Rb2NaRhCl6 (P-3m1, #164), (10-10) surface, thickness t = 6.0 Å / DFT-HSE06 / average nearest-neighbour interatomic distance: 2.590 Å / z_max − z_min of the slab's atomic positions: 3.840 Å / minimum nearest-neighbour distance: 2.357 Å